Calculated properties

clean anatase TiO2(101) surface, surface O atom (bonded to 2 Ti, and to O of the adsorbate; 0.1 Å above the adsorbate-free surface's top heavy atom) beside adsorbed atomic O, at a coverage of 0.86/nm² by r2SCAN on r2SCAN+rVV10 geometries → O Bader charge (ground state) -0.54 e, Bader charge on O in the core-hole state, including the charge of the hole -0.32 e
C-type Y2O3, complex of substitutional N on the O site and an Y vacancy (N_O–V_Y), charge +2, on the Y site with 6 O at 2.25 to 2.33 Å, atom: O with 1 N at 1.27 Å and 3 Y at 2.53 to 2.83 Å, 1.3 Å from the defect by DFT (r2SCAN) → net Bader charge on O in the ground state -0.74 e, defect-induced change in the Bader charge on oxygen 0.73 e